## gas-phase dissociation Ru(CNMe)⁺ → Ru + CNMe⁺, CNMe: methyl isocyanide
ωB97M-V//ωB97X-D3(BJ) results
remark: not checked against measurements; an atom's spin-orbit lowering may be too small
dissociation energy at 0 K: 7.08 eV

## wurtzite AlN with Si on 8.33% of the cation sites and C on 8.33% of the anion sites, stress-free, one quasi-random Al44Si4C4N44 cell, single domain
r²SCAN+rVV10 results
clamped-ion piezoelectric constant e33: -0.45 C/m²
internal-strain part of the piezoelectric constant e33: 1.99 C/m²
clamped-ion elastic constant C33: 478 GPa

## InGaZnO₄ in a low-density amorphous state at 5.24 g/cm³, H atom (neighbours Zn at 1.68 Å (which has 2 O), In at 1.90 Å (4 O); nearest O at 2.78 and 2.80 Å) at an O vacancy holding one H (charge 0; as H on metal; the missing O was bonded to 1 In and 2 Zn; nearest metals Zn at 1.9 Å, In at 2.4 Å, Zn at 2.9 Å, Ga at 3.1 Å and Ga at 3.4 Å)
HSE06 on r²SCAN geometries results
remark: a learned potential made the glass; the structure isn't a minimum in HSE06; this form is never the stable one in HSE06
net s spin on the atom (in its PAW sphere): 0.010 electrons

## (210)-cut slab of B1-MgO (Fm-3m) with 26 cationic layers and vacuum on both sides, bare
r²SCAN+rVV10 results
remark: not checked against measurements
effective coordination number in cation layer 7 (counted from the surface, mean of both faces): 6.0
effective coordination number in cation layer 8 (counted from the surface, mean of both faces): 6.0
effective coordination number in cation layer 9 (counted from the surface, mean of both faces): 6.0
effective coordination number in cation layer 10 (counted from the surface, mean of both faces): 6.0
effective coordination number in cation layer 11 (counted from the surface, mean of both faces): 6.0
effective coordination number in cation layer 12 (counted from the surface, mean of both faces): 6.0

## reaction CoCp2(g) + 47/14 Al(CH3)3(g) → CoAl(s) + 33/14 Al(CH3)2Cp(g) + 25/7 CH4(g)
RPBE//rev-vdW-DF2 results
remark: this method missed its lab check, putting depositions too far uphill
electronic reaction energy: -3.35 eV
reaction free energy with each gas at 1 bar (200 °C): -3.52 eV
reaction free energy with each gas at 1 bar (300 °C): -3.57 eV
reaction free energy with each gas at 1 bar (400 °C): -3.62 eV

## cubic RuAl (ruthenium monoaluminide) in No. 221, point defect B_Al
r²SCAN + defect scattering theory results
remark: not checked against measurements
residual resistivity in the dilute limit: 3.98 μΩ cm per at.%

## cubic Nb (columbium) in No. 229, point defect V_Nb
DFT (PBEsol) results
remark: this method missed its lab check
isotropic principal value of the elastic dipole (positive if it expands the crystal): -9.0 eV

## cubic Mo (molybdenum) in No. 229, atomic C adsorbate on the (110)-oriented surface, unreconstructed, with the step along [1-11], on the vicinal (5 4 -1) surface with terraces 11.5 Å wide, one C per 8.1 Å of step, with C at the step, bonded to 1 Mo of the step's edge, 1 Mo of the terrace and 2 Mo of the step's foot
DFT (PBEsol) results
remark: converged only to about 0.04 eV
change in the work function from the clean surface's: 0.07 eV

## one Cl atom replacing one O atom in amorphous In-Ga-Zn oxide (In:Ga:Zn atomic ratio 4:2:3), mean over sites, Fermi level at the conduction band minimum, against ½Cl2 and ½O2
HSE06 (relaxed in HSE06) results
remark: a learned potential made the glass; not checked against measurements; some of its traps are shallow in r2SCAN, and may ionise in a larger cell
formation energy (charge -1): 3.55 eV

## orthorhombic LuSi (lutetium monosilicide) in No. 63, Lu_Si-V_Si pair
RPBE results
remark: the same calculation in r2SCAN missed its lab check on diffusion in compounds
migration barrier (along a): 3.17 eV
activation energy of diffusion, formation plus migration (along a, stoichiometric crystal at 300 °C): 7.96 eV
migration barrier (along c): 2.10 eV
activation energy of diffusion, formation plus migration (along c, stoichiometric crystal at 300 °C): 6.89 eV
migration barrier counted from the lowest metastable state on its path (along c): 0.91 eV

## gaseous HfCl(OH)3, name: chlorotrihydroxohafnium
binary-encounter-Bethe (BEB) theory on Hartree-Fock orbitals with an ωB97M-V threshold results
remark: not checked against measurements; Hartree-Fock's electronic state may differ from DFT's
electron-impact ionization rate coefficient (Maxwellian electrons, kT = 2 eV): 1.8e-16 m³/s
electron-impact ionization rate coefficient (Maxwellian electrons, kT = 3 eV): 1.8e-15 m³/s
electron-impact ionization rate coefficient (Maxwellian electrons, kT = 5 eV): 1.3e-14 m³/s
electron-impact ionization rate coefficient (Maxwellian electrons, kT = 10 eV): 7.5e-14 m³/s

## bare Co(0001), Cl atom (in Cl2Si; bonded to Si; one of 2 alike) of reacted SiCl4 (split into Cl2Si (on Co) and 2 × Cl (on Co)), coverage 1.19 per nm²
RPBE ΔSCF on r²SCAN+rVV10 geometries results
remark: not checked against measurements; other products may be lower
core-level Cl 2p3/2 binding-energy shift (relative to Cl bonded to Si in gaseous SiCl4, after adding the adsorbate-free surface's work function): -2.88 eV

## Mo4 cluster adsorbed on monolayer WS₂, lowest flat-lying form
r²SCAN+rVV10 results
remark: the flat form isn't level
shortest Mo-Mo distance within the cluster: 2.20 Å
shortest distance to a surface S atom: 2.25 Å
net Bader charge on the cluster: 1.37 e
net Hirshfeld spin moment on the cluster: 0.0 μB
adhesion energy against the free cluster frozen in this shape (positive if bound): 3.24 eV

## gas-phase reaction GaH2(NCO) → GaH + HNCO
transition-state theory on ωB97M-V//PBE0-D3(BJ) results
remark: not checked against measurements
log10 of the high-pressure rate constant in s⁻¹ (200 °C): -14.2
log10 of the high-pressure rate constant in s⁻¹ (300 °C): -9.3
log10 of the high-pressure rate constant in s⁻¹ (400 °C): -5.8

## the reaction Al(Me-amd)(CH3)2* → Al(CH3)2* + Me-amd* on Al/Sc-terminated Al3Sc(111), Me-amd: N,N'-dimethylacetamidinate
r²SCAN+rVV10//rev-vdW-DF2 results
remark: this method puts whole depositions too far uphill
reaction energy (each species adsorbed separately): -0.31 eV

## bare GaN(10-10), surface N atom (bonded to 3 Ga, and to Si of the adsorbate; 0.2 Å above the adsorbate-free surface's top heavy atom) beside reacted SiMe3(NMe2) (split into C4H12NSi (on Ga and N) and CH3 (on Ga)), coverage 1.01 per nm²
r²SCAN on r²SCAN+rVV10 geometries results
remark: other products may be lower
Bader charge of N (ground state): -1.87 e
Bader charge of N (with the core hole, counting its charge): -1.50 e

## cubic Ru (elemental ruthenium) in No. 225, γ-line for a rigid shift of 1/6[112̄] on the (111) plane, under 3% tensile strain along the plane's normal, counting the work against that constant stress
LDA on r²SCAN geometries results
remark: not checked against measurements
unstable stacking fault energy (relaxed only along the normal): 535 mJ/m²
fault energy after the whole slip (relaxed only along the normal): -427 mJ/m²

## a-InZnO (In:Zn = 1:5), O vacancy holding two H (charge +1; as two H on metals; the missing O was bonded to 4 Zn; nearest metals Zn at 1.8 Å, Zn at 1.9 Å, Zn at 2.3 Å, Zn at 2.4 Å and Zn at 3.1 Å)
HSE06 on r²SCAN geometries results
remark: not checked against measurements; a learned potential made the glass; the structure isn't a minimum in HSE06; this form is never the stable one in HSE06
standard deviation of the whole ESR pattern from In, Ga and H hyperfine splittings: 12.4 mT
standard deviation of the whole ESR pattern from In, Ga and H hyperfine splittings (without the nucleus that adds most): 5.4 mT
participation ratio of the spin (as a share of a cell of about 150 atoms): 0.057

## H transfer from adsorbed CH₂CH to the Si/Ti-terminated C54-TiSi₂(131) surface (unit cell with a < b < c) to give CH₂C* and H*
rev-vdW-DF2 results
remark: this method missed its lab check
activation barrier from the adsorbed reactant: 0.75 eV

## hydroxylated α-cristobalite SiO₂(101) surface with a single-silanol density of 4.9 OH/nm², etch step (*O)3SiF + HF(g) → (*O)2SiF2 + *OH (HF breaking the Si-O back bond, with a neighbouring group of the surface as the proton's relay), 1.63 nm² cell
r²SCAN+rVV10 results
lower bound on the transition state's imaginary frequency: 89 cm-1

## amorphous InGaZnO_x (In/Ga/Zn molar ratio 5/1/6), O atom (bonded to 3 In and 1 Ga; 3.42 Å from the defect) at an O vacancy (charge +2; the missing O was bonded to 2 In and 2 Zn; nearest metals Zn at 1.9 Å, In at 2.2 Å, In at 2.3 Å, Zn at 2.6 Å and Ga at 3.2 Å)
LAK on r²SCAN geometries results
remark: such values missed their lab check; a learned potential made the glass; the sign means little, as η is near 1
quadrupole coupling C_Q of ¹⁷O: -1.66 MHz

## SrTiO3 in Pm-3m, cubic perovskite structure, in shear on (001) along [100], other stresses relaxed
DFT (r2SCAN) results
remark: in r2SCAN the structure is unstable, or nearly so, even before it's strained
volume change (at 21% shear strain): 1.3 %
volume change (at 24.5% shear strain): 2.1 %
volume change (at 28% shear strain): 3.2 %
volume change (at 31.5% shear strain): 4.7 %
volume change (at 35% shear strain): 6.6 %

## gaseous methylamine (MeNH2), N atom (bonded to 2 H and C), isolated molecule
HSE06 ΔSCF on r²SCAN+rVV10 geometries results
core-level N 1s binding energy (from the vacuum level, calibrated to one measured line): 405.11 eV
core-level N 1s binding-energy shift (relative to N bonded to 3 H in gaseous NH3): -0.41 eV

## the gas-phase dissociation MgCl(NMe2)⁺ → MgCl + NMe2⁺
ωB97M-V//ωB97X-D3(BJ) results
remark: not checked against measurements; a ground state's spin is unsure; the ion is taken intact, though it has a lower isomer
dissociation energy at 0 K: 4.12 eV

## H-Si(111) surface with each top Si atom singly terminated, etch step (*Si)SiH2Cl → *SiCl + SiH2(g) (SiH2 leaving), 1.15 nm² cell
HSE06-D3(BJ)//r²SCAN+rVV10 results
remark: r2SCAN+rVV10 missed its lab check on barriers; a lower path may exist; the products lie above the transition state; the saddle covers only part of the step; the saddle may be that of another motion
activation barrier: 2.36 eV
overall barrier (largest rise from any state to a later one, desorption included): 3.01 eV

## Ni_6/β-Mo₂N(001) (bare surface), lowest flat-lying form
DFT (PBEsol) results
shortest Ni-Ni distance within the cluster: 2.44 Å
shortest distance to a surface N atom: 1.79 Å
net Bader charge on the cluster: -0.90 e
net Hirshfeld spin moment on the cluster: 0.0 μB
adhesion energy against the free cluster frozen in this shape (positive if bound): 16.75 eV

## gas-phase TaClBr₃ fragmenting into TaBr₃ and atomic chlorine
PBE0-D3(BJ)//ωB97X-D3(BJ) results
remark: not checked against measurements; a ground state's spin is unsure
bond dissociation energy at 0 K: 4.48 eV

## TiP-type zirconium monophosphide, r2SCAN structure
hybrid DFT (HSE06) results
mean Fermi velocity: 6.04 ×10⁵ m/s

## TiO₂:In (rutile, 2 In_Ti + 1 V_O in 8 f.u.), lowest arrangement found, stress-free, space group Imm2
DFT (PBEsol) results
remark: not checked against measurements
lowest zone-center optical phonon (23-atom cell, no LO-TO splitting): 87 cm-1
highest zone-center optical phonon (23-atom cell, no LO-TO splitting): 808 cm-1

## alpha-aluminum(III) oxide in No. 167, point defect Rh_Al, neutral, 1e20 defects/cm³, averaged over directions
HSE06 (partly with r²SCAN force constants) + T-matrix and Boltzmann transport results
remark: the same calculation in r2SCAN missed its lab check
lattice thermal conductivity at 300 K (with only the defect's mass change): 29.7 W/(m K)
lattice thermal conductivity at 300 K (with only the defect's force-constant change): 35.2 W/(m K)

## cubic Rh (elemental rhodium) in No. 225, freestanding (111) thin film (t = 1.32 nm), 6 atomic layers
PBEsol on rescaled r²SCAN geometries results
remark: this method missed its lab check on elements' work functions
work function: 5.29 eV

## second intermediate in the aqueous cleavage of the Si-O bond of Si(OSiH3)3-OH (a cluster model of SiO2) by water, 3 further explicit waters, in pure water, associative path; at this point: adduct
B3LYP-D4/C-PCM results
Si-O distance (bond to the leaving group): 1.694 Å